Calculated properties

Q: What does r²SCAN give for a (010)-oriented orthorhombic Na2MgCl4 surface (Pbam) (top layer Na, then Cl and, on the other side, top layer Cl, then Mg)?
A: The mean specific surface energy is 0.28 J m⁻², the energy of occupied surface states above the valence band maximum is 0.61 eV and the average tensile surface stress (τ11 + τ22)/2 is 0.2 N/m.